When Mg3N2 (space group P6_3/mmc, hexagonal) is calculated with DFT (r2SCAN), the ΔEf is -0.85 eV/atom. Measurements on Mg3N2 (Ia-3) find a formation enthalpy of -115.1 kcal/mol.
When FePtSi2 (space group Pmn2_1, orthorhombic) (double counting: fixed, bands: pbesol, kelvin: 600) is calculated with PBEsol+DMFT at 600 K with a fixed double counting, paramagnetic, the theoretical paramagnetic-phase band gap from dynamical mean-field theory is 0.0 eV, the DMFT mass enhancement is 2.30, the electronic specific heat coefficient γ per formula unit from dynamical mean-field theory is 24.1 mJ/(mol K²), the largest long-lived local moment along one axis in paramagnetic DMFT is 0.80 μ_B and the highest DMFT-calculated instantaneous local moment along the quantization axis is 1.80 μ_B.